Calculated properties

Crystal & Space group & System & Method & Remark & Result \\
\hline
Ni2Pd4Cu3Sn3 & P3m1 & - & DFT (PBEsol) & - & DOS near E$_{F}$ (about ±0.4 eV) 0.484 states/eV per atom \\
Zn$_{3}$Hg$_{2}$SnSe$_{6}$ & C2, monoclinic & - & hybrid DFT (HSE06) & - & DOS near E$_{F}$ (about ±0.4 eV) 0.122 states/eV per atom \\
Ca2Ag8BiSb & P-4m2 & +4.5% shear strain between [100] and [001] & HISS & - & DOS near E$_{F}$ (about ±0.4 eV) 0.305 states/eV per atom \\
HfZr2VN4 & C2 & spins ferromagnetic & DFT (r2SCAN) & - & DOS near E$_{F}$ (about ±0.4 eV) 0.296 states/eV per atom; spin polarisation in the vicinity of the Fermi level 7.08 %; highest spin magnetic moment among all atomic sites 1.972 μB \\
YB12 & Fm-3m & on the lattice of UB12 & r2SCAN-L & - & DOS near E$_{F}$ (about ±0.4 eV) 0.076 states/eV per atom \\
GaCuHf & Pnma, orthorhombic & - & rSCAN & - & DOS near E$_{F}$ (about ±0.4 eV) 0.571 states/eV per atom \\
Mn$_{6}$S$_{4}$SeTe & Cm, monoclinic & under uniaxial strain of +1.5% in the [001] direction, other dimensions fixed & DFT (PBEsol) & not the ground state & DOS near E$_{F}$ (about ±0.4 eV) 0.597 states/eV per atom; spin polarisation in the vicinity of the Fermi level -23.06 %; highest spin magnetic moment among all atomic sites 4.225 μB; strain-induced change in total energy 0.825 meV/atom; uniaxial stress (tension positive) 0.852 GPa \\
MnTi$_{2}$CrZr$_{2}$ & Cmcm, orthorhombic & - & WC & - & DOS near E$_{F}$ (about ±0.4 eV) 1.095 states/eV per atom \\
Mn$_{4}$WNb & P-3m1, trigonal & +1% biaxial strain parallel to (0001) & r2SCAN+SOC & doubtful: the average over energy may be far from the value at the Fermi level itself, and can even change the other way & DOS near E$_{F}$ (about ±0.4 eV) 1.308 states/eV per atom \\
Ir3PtPd3Al & C2/c & - & DFT (PBEsol) & - & DOS near E$_{F}$ (about ±0.4 eV) 0.997 states/eV per atom; shear modulus (VRH average) 109.6 GPa; polycrystalline Young's modulus (Hill) 289.6 GPa; VRH Poisson's ratio 0.321; polycrystalline longitudinal sound velocity 5.046 km/s; S-wave velocity of the polycrystalline material 2.592 km/s \\
Al$_{2}$Ag$_{2}$Co & R3m, rhombohedral & collinear AFM, moments changing sign from one (11-20) plane to the next & DFT (PBEsol) & - & DOS near E$_{F}$ (about ±0.4 eV) 0.678 states/eV per atom; highest spin magnetic moment among all atomic sites 0.003 μB; total energy with respect to the ferromagnetically initialised solution 50.28 meV per Co atom \\
ordered Hf$_{0.75}$Ti$_{0.25}$P & P-6m2, hexagonal & - & DFT (r2SCAN) & - & DOS near E$_{F}$ (about ±0.4 eV) 0.309 states/eV per atom \\